## CoPt$_5$Ni$_6$ in No. 71
EAM (force field) results
shear modulus (VRH average): 56.19 GPa
Young's modulus E in the Hill approximation: 154.6 GPa
Poisson's ratio (Voigt–Reuss–Hill average): 0.376
longitudinal sound velocity v$_l$ (polycrystalline): 4.249 km s⁻¹
polycrystalline transverse sound velocity: 1.895 km s⁻¹
Debye temperature derived from elastic moduli: 276.0 K

## Bi$_4$P$_3$Se in No. 6
HSE results
theoretical energy band gap: 0.0 eV

## Ga2AlPSb2 in Cm, Ge substituting for Sb, 1 in 10
PET-OMat-S+D3(BJ) (machine-learned potential) results
ΔE$_{sub}$: 0.3 eV

## Pb$_2$SeTe in No. 129
GGA-PBEsol results
E$_f$: -0.4 eV per atom

## PdAl in No. 198, Pd-site Mn, 1 in 32
HSE results
DOS within ~0.4 eV of E$_F$: 0.172 states/eV per atom
spin polarization ratio near the Fermi energy: -2.93 %
total spin moment m$_s$ of the cell: 4.651 μB
largest on-site spin moment: 4.326 μB

## Ta$_3$NbC$_2$N$_2$ in No. 187, neutral Nb vacancy defect, 32-atom cell, from the pure elements
r²SCAN+SOC results
remark: doubtful: it includes the strain energy of another functional's geometry
ΔE$_f$: 4.4 eV

## n = 3 Ruddlesden–Popper Sr$_4$Ti$_3$O$_{10}$, Ti-site Ga (site 2 of 2), 16.7% Ga
PBEsol0 results
remark: doubtful
largest on-site spin moment: 0.089 μB

## V$_2$Pt$_3$ in No. 139, (110) facet, 5.7 Å film
GGA-PBEsol results
DOS within ~0.2 eV of E$_F$: 1.125 states/eV per atom

## MgCN$_2$ in No. 166, Mg-site W, 1 in 13
r²SCAN results
total spin moment m$_s$ of the cell: 2 μB

## Sc$_2$Ir$_6$B in No. 225, (111) facet, 4.6 Å film
HSE results
theoretical energy band gap: 0.0 eV

## Zr$_3$ZnN in No. 63, neutral Zr vacancy defect (15-fold site), 30-atom cell
r²SCAN results
maximum displacement of a host atom from its unrelaxed position: 0.164 Å

## Ir6Zn5Ge in Cmmm, (010) surface, 12.7 Å film
r²SCAN+SOC results
DOS within ~0.2 eV of E$_F$: 0.566 states/eV per atom

## Ag$_2$CuSn in No. 123, neutral Cu vacancy defect, 32-atom cell
HISS results
DOS within ~0.4 eV of E$_F$: 0.248 states/eV per atom

## La$_2$Pd$_3$AuAs$_4$ in No. 115, neutral Au on the Pd site (4-fold site), 30-atom cell
HSE results
DOS within ~0.4 eV of E$_F$: 0.284 states/eV per atom

## Ta$_6$Al$_7$, slab model of the (10-11) surface, about 13 Å thick, with Ga for the outermost Al
HISS results
electron work function: 4.0 eV

## stannite Ag2CdGeSe4 in I-42m, (100) surface, 14.7 Å film
HSE results
average nearest-neighbour interatomic distance: 2.449 Å
extent of the slab's atomic coordinates along the surface normal: 14.99 Å
minimum nearest-neighbour distance: 2.308 Å

## Si$_2$CGe in No. 42, (100) facet, 5.2 Å film
r²SCAN results
surface energy σ: 1.3 J m⁻²

## Co$_4$Cu, slab model of the (110) surface, about 12 Å thick ({210} on the underlying cubic axes)
GGA-PBEsol results
DOS within ~0.2 eV of E$_F$: 1.007 states/eV per atom
spin polarization ratio near the Fermi energy: -66.86 %
largest on-site spin moment: 1.939 μB

## FePt$_3$Ga in No. 15, (100) facet, 4.4 Å film
GGA-PBEsol results
DOS within ~0.2 eV of E$_F$: 0.684 states/eV per atom
spin polarization ratio near the Fermi energy: -26.25 %
largest on-site spin moment: 3.251 μB

## Sr$_2$PdGa$_{10}$ in No. 139, (101) facet, 4.3 Å film
r²SCAN results
DOS within ~0.2 eV of E$_F$: 0.453 states/eV per atom

## WPt in Amm2, neutral Pt-on-W antisite (next to 8 Pt and 4 W), 36-atom cell, Pt-rich
PET-OMAD-S (machine-learned potential) results
ΔE$_f$: -0.2 eV

## BaMgLaBiO$_5$ in No. 44
optPBE-vdW results
remark: doubtful: the cell and its end members may not have kept one structure
energy of mixing ΔE$_{mix}$ (reference states: BaMgLa$_2$O$_5$ and BaMgBi$_2$O$_5$, both in space group Immm): -8.572 meV/atom

## CdSnGe$_2$O$_6$ in No. 15, (001) facet, 10.5 Å film
BLYP results
electron affinity χ: 3.9 eV

## MgSn$_2$ZnO$_4$ in No. 6, neutral O vacancy defect (site 1 of 4), 32-atom cell, from the pure elements
PBEsol+D3 results
remark: doubtful: it includes the strain energy of another functional's geometry
ΔE$_f$: 4.4 eV

## MgNiN in No. 123, (110) facet, 13.2 Å film
LDA results
net spin moment: 0.0 μB per atom

## Cu$_5$In in No. 189, In-site Cd, 1 in 6
HSE results
DOS within ~0.4 eV of E$_F$: 0.214 states/eV per atom

## FeCoPd2 in I4/mmm, neutral Fe vacancy, 32-atom cell
PBEsol+DMFT results
largest screened d-shell local moment in the paramagnetic phase: 2.878 μB
maximum instantaneous local moment of a d shell: 3.000 μB

## minium (Pb$_3$O$_4$), Pb-site Si (6-fold site), 1 in 12
HSE results
theoretical widest gap in the density of states around E$_F$: 1.954 eV
theoretical highest occupied to lowest unoccupied eigenvalue gap: 1.954 eV
observed: undoped Pb3O4 (red lead, P42/mbc): band gap 2.14 eV

## TaW2SnS8 in Cm
PET-MAD-S 1.6 (machine-learned potential) results
remark: doubtful: it includes the strain energy of another functional's geometry
E$_f$: -0.8 eV per atom

## TiIrZn$_2$ in No. 216, (110) facet, 6.5 Å film
optB88-vdW results
remark: doubtful: the cell's symmetry or starting geometry may have kept it from a lower structure
electron work function: 4.7 eV

## Ni5Ge in C2/m, (100) surface, 3.7 Å film
r²SCAN+rVV10 results
net spin moment: 0.5 μB per atom

## rock salt GaTe in No. 225
HSEsol results
DOS within ~0.4 eV of E$_F$: 0.332 states/eV per atom